DFT results

Within r2SCAN+U, the (01-15) face of NiGeO3 (space group R3c) is found to have a surface energy of 1.50 J/m².
Within r2SCAN, Zr3CdO (space group Pm-3m) is found to have a volume of 18.0 Å³ per atom.
Ca2Al2O5 (space group Ima2) was studied in the Bethe-Salpeter equation for an X-ray absorption spectrum (on r2SCAN's bands) (remark: at one of O's 3 sites), where its cross-section at the first peak of the O K edge by the Bethe-Salpeter equation equals 1.74 Mb.
LaYO2(O2) (space group Cm) was studied in perturbation theory (r2SCAN), where its electronic permittivity, as AMSET was given it equals 4.0.